DFT results

- Cu6Sn5Y3 in Immm: r2SCAN meta-GGA shear modulus 52.4 GPa, Young's modulus 133 GPa, Poisson ratio 0.26, density 7.64 g/cm³, hydrostatic bulk modulus 93.5 GPa, universal anisotropy index 0.17
- CaInPt2Si in P4/nmm: r2SCAN meta-GGA shear modulus 28.5 GPa, Young's modulus 78.9 GPa, Poisson ratio 0.39, density 9.77 g/cm³, hydrostatic bulk modulus 114 GPa, universal anisotropy index 0.47
- Sr2SnSeS3 in Ama2: r2SCAN+rVV10 shear modulus 16.0 GPa, Young's modulus 41.5 GPa, Poisson ratio 0.30, density 4.02 g/cm³, hydrostatic bulk modulus 33.0 GPa, universal anisotropy index 0.62
- GaMnNi2 in I4/mmm: r2SCAN meta-GGA shear modulus 69.3 GPa, Young's modulus 183 GPa, Poisson ratio 0.32, density 8.38 g/cm³, hydrostatic bulk modulus 165 GPa, universal anisotropy index 3.6 [experiment: GaMnNi2 (L21, Fm-3m): density = 8.09 g/cm³ (powder, X-ray density from cell 5.835 A, X-ray diffraction); GaMnNi2 (L2_1, Fm-3m): bulk modulus = 146 GPa]